{"compound": "rhombohedral LaAlO3 (11-20)/trigonal SiO2 (10-10) junction, lattice match 2", "method": "r2SCAN+rVV10", "shortest film–substrate distance [Å]": 1.60}
{"compound": "Im-3m Cr(110) on I-42d ZnGeAs2(101)", "method": "r2SCAN+rVV10", "shortest film–substrate distance [Å]": 2.42, "interface dipole potential [eV]": 0.455}
{"compound": "P3121 GeO2(10-10) on Pnma LaFeO3(110)", "method": "r2SCAN+rVV10", "shortest film–substrate distance [Å]": 1.70}
{"compound": "hexagonal NiAs (10-10)/M-LiTa3O8 (110) junction", "method": "r2SCAN+rVV10", "shortest film–substrate distance [Å]": 1.96, "interface dipole potential [eV]": -0.233}
{"compound": "NaCl-type NdSb (100)/rock-salt MgO (100) junction", "method": "r2SCAN+rVV10", "shortest film–substrate distance [Å]": 2.48, "interface dipole potential [eV]": 0.906}
{"compound": "fcc Au (110)/cubic CsAu (110) junction", "method": "r2SCAN+rVV10", "shortest film–substrate distance [Å]": 2.74, "interface dipole potential [eV]": 2.03}
{"compound": "hexagonal PdTe (10-11)/zinc-blende ZnTe (110) junction, lattice match 2", "method": "r2SCAN+rVV10", "shortest film–substrate distance [Å]": 2.51, "interface dipole potential [eV]": 0.128}
{"compound": "cubic ZrRu (110)/cubic LuNiSb (110) junction", "method": "r2SCAN+rVV10", "shortest film–substrate distance [Å]": 2.60, "interface dipole potential [eV]": 0.660}